Compound, Space group, System, Method, Remark, E_vac − E_F [eV]
Hf3Te2, I4/mmm, "sheet, 3 layers", r2SCAN+D3(BJ), -, 4.02
LaPd4In2(101) slab, "I4/mmm, tetragonal", 8.7 Å thick, r2SCAN+SOC, -, 4.41
IrGaGe2(110) slab, "Cmcm, orthorhombic", 7.1 Å thick, vdW-DF3-opt2, -, 4.65
RhPt8Pd2(100) slab, "C2/m, monoclinic", 20.3 Å thick, HSE12s, -, 5.08
In2Ga4Te3S3, -, "Sb substituting for Te (next to 1 Ga and 2 In) in a sheet, 11.1% Sb", vdW-DF-C09, doubtful, 5.23
TiVAl2, I4/mmm, "(100) surface, 5.8 Å film", r2SCAN+D3(BJ)-ATM, "doubtful: the cells may be in different spin or electronic states, so their differences needn't come from the stated change", 4.21
IrRh2Zn(100) slab, "I4/mmm, tetragonal", 7.6 Å thick, r2SCAN, -, 5.03
IrGa2O6, -, "(010) film, about 10 Å thick (on the ordered crystal's own axes)", HSE06, -, 7.49
YbHg3, P63/mmc, "(0001) surface, 9.9 Å film", r2SCAN, -, 3.89
Ba4PtP(001) slab, "C2/c, monoclinic", 6.3 Å thick, r2SCAN+SOC, -, 2.30
Ca2Bi3(110) slab, "C2/m, monoclinic", 12.0 Å thick, PBEsol, -, 3.89
LaIrAl3, -, "(100) slab, approx. thickness 9 Å, In instead of the outermost Al", rev-vdW-DF2, -, 4.07